Within r2SCAN+rVV10, MgSe in I-43m, no. 217 is found to have a net moment of 0.00 μB per atom.
Within DFT (PBE), Ti2ZnB2 in Cmmm is found to have a density of 5.38 g/cm³, an energy above competing phases of -6 meV/atom, a cohesive energy of 5.56 eV/atom and a states at Fermi level of 0.31 per eV per atom.